Experiment gives In2O3 (Ia-3) an optical gap of 3.75 eV (direct, undoped). With GGA-PBEsol, we obtain for corundum-type In$_2$O$_3$ a theoretical minimum direct energy gap of 0.936 eV. With GGA-PBE, we obtain for an atomically thin sheet of BeSiCTe (remark: doubtful: the gap is so narrow that the bands may be crossed or inverted) a theoretical minimum direct energy gap of 1.431 eV. Experiment gives CdO (rocksalt, Fm-3m) a smallest direct gap of 2.3 eV (optical band gap). Calculations on CdO (space group P42/mnm) with HSE06@PBE yield a theoretical minimum direct energy gap of 0.991 eV. Calculations on an atomically thin sheet of ZrPtS$_4$ (uniaxial strain of +2% in the sheet plane, transverse to the shortest primitive vector, no Poisson relaxation) with HSE06@PBE yield a theoretical minimum direct energy gap of 2.035 eV. When TlBr (Pm-3m) is measured, the smallest direct gap is 3.02 eV. Calculations on NaCl-type TlBr with HSE06@PBE yield a theoretical minimum direct energy gap of 2.502 eV. With GGA-PBE, we obtain for LiAgCl2 (space group P4/mmm) a theoretical minimum direct energy gap of 3.347 eV. With HSE, we obtain for GeC (space group F$\bar{4}$3m, no. 216) (keeping the SiC lattice) (remark: doubtful: the pseudopotential, basis or grid may have caused an error) a theoretical minimum direct energy gap of 7.001 eV. Calculations on ordered AlP$_{0.75}$As$_{0.25}$ (space group R3m, no. 160) (sheared by +1.5% between the [0001] and [11$\bar{2}$0] axes) with HSEsol yield a theoretical minimum direct energy gap of 2.887 eV. With HSE06@PBE, we obtain for KNaH$_2$O$_2$ (space group Pm, no. 6) (keeping the RbNaH$_2$O$_2$ lattice) a theoretical minimum direct energy gap of 4.369 eV. With GGA-PBE, we obtain for AuCo$_4$InS$_8$ (space group F$\bar{4}$3m, no. 216) (at 4 GPa) a theoretical minimum direct energy gap of 0.645 eV. Calculations on SnWO$_5$ (space group Pm, no. 6) (under uniaxial strain of -2.4% in the [001] direction) with GGA-PBE yield a theoretical minimum direct energy gap of 1.189 eV. With HSE, we obtain for K$_2$CuBiI$_6$ (space group Fm$\bar{3}$m, no. 225) a theoretical minimum direct energy gap of 1.977 eV. Calculations on ZrPtSi (space group F$\bar{4}$3m, no. 216) with PBEsol0 yield a theoretical minimum direct energy gap of 3.328 eV. With GLLB-SC, we obtain for NaZnHBr2 (space group Pmmm) a theoretical minimum direct energy gap of 3.659 eV. With LDA, we obtain for pyrite-type MgTe$_2$ (space group Pa$\bar{3}$, no. 205) (+1.5% equibiaxial strain in (111)) a theoretical minimum direct energy gap of 0.966 eV. Calculations on W$_3$MoSe$_6$Te$_2$ (space group Pmm2, no. 25) (+2% axial strain along [001] at fixed cross-section) with GGA-PBEsol yield a theoretical minimum direct energy gap of 0.812 eV. Calculations on Rb$_2$PdCl$_4$ (space group P4/mmm, no. 123) (keeping the Cs$_2$PdCl$_4$ lattice) with GGA-PBE yield a theoretical minimum direct energy gap of 1.655 eV. With rSCAN, we obtain for HO (space group P4$_1$2$_1$2, no. 92) a theoretical minimum direct energy gap of 5.069 eV. Calculations on an atomically thin sheet of SnBiSbTe$_4$ with HSE06@PBE yield a theoretical minimum direct energy gap of 1.052 eV. With GW (G0W0 from PBEsol), we obtain for BiScO$_3$ (space group R3c, no. 161) (-0.5% equibiaxial strain in (0001)) a theoretical minimum direct energy gap of 4.088 eV. With LDA, we obtain for SnSSe (space group Cm) (-1% uniaxial strain along [010]) a theoretical minimum direct energy gap of 0.626 eV. With r2SCANh, we obtain for Sr$_2$ZrTiO$_6$ (space group I4/m, no. 87) a theoretical minimum direct energy gap of 4.008 eV. Calculations on GeSi$_2$ (space group Imm2, no. 44) (ε$_{biax}$ = +1.6% in the (001) plane, all other strains zero) with GW (G0W0 from PBE) yield a theoretical minimum direct energy gap of 1.547 eV. Experiment gives unstrained BaTiO3 (Pm-3m) a band gap of 3.41 eV (thermal gap from high-temperature equilibrium conductivity (above 600 C), conductivity minimum vs PO2). With r²SCAN, we obtain for cubic BaTiO$_3$ (space group Pm$\bar{3}$m, no. 221) (under uniaxial strain of +0.5% in the [110] direction) a theoretical minimum direct energy gap of 2.284 eV.